Formula, Space group, System, Functional, Binding energy E_b for Sc_Hf^0 + W_Hf^2+ ⇌ (Sc_Hf-W_Hf)^2+ (> 0 is attractive) [eV], Binding energy E_b for Sc_Hf^1- + W_Hf^2+ ⇌ (Sc_Hf-W_Hf)^1+ (> 0 is attractive) [eV], Binding energy E_b for Sc_Hf^1- + W_Hf^1+ ⇌ (Sc_Hf-W_Hf)^0 (> 0 is attractive) [eV], Binding energy E_b for Sc_Hf^1- + W_Hf^0 ⇌ (Sc_Hf-W_Hf)^1- (> 0 is attractive) [eV], Binding energy E_b for Sc_Hf^1- + W_Hf^1- ⇌ (Sc_Hf-W_Hf)^2- (> 0 is attractive) [eV]
monoclinic HfO2, P21/c, Sc on Hf's site next to W on Hf's site, PBE0, 0.17, 0.57, 0.32, 0.07, -0.13